First-principles data

Compound	Method	Remark	log10(k1/s⁻¹), forward step, T = 200 °C	log10(k1/s⁻¹), forward step, T = 300 °C	log10(k1/s⁻¹), forward step, T = 400 °C	log10 of the reverse reaction rate per site in s⁻¹ at unit coverages and 300 °C	log10 of the reactive sticking coefficient at 300 °C
AlI2–Cl bond-breaking step AlClI2* → AlI2* + Cl* on Al-terminated D023-ZrAl3(110)	harmonic transition-state theory on r²SCAN+rVV10//rev-vdW-DF2	the same calculation in rev-vdW-DF2 missed its lab check on barriers	11.3	11.6	11.7	10.8	0.0